Computed values

- tetragonal NbV₄Ni₄P₄ in I4/m, tetragonal: DFT (r2SCAN) formation energy from the elements -0.79 eV/atom
- Rb4BaSi3O9 in Ama2: DFT (r2SCAN) energy above hull (E_hull) 0.0 meV atom⁻¹, cohesion energy 5.35 eV/atom, calculated density 4.06 g/cm^3